Computed values

Q: What does MACE-MPA-0 (machine-learned potential) give for S2Se2TiZr (Cmmm) (remark: doubtful: the cell and its end members may not have kept one structure)?
A: The mixing enthalpy with respect to Cmmm ZrTiS4 and Cmmm ZrTiSe4 is 7.922 meV per atom.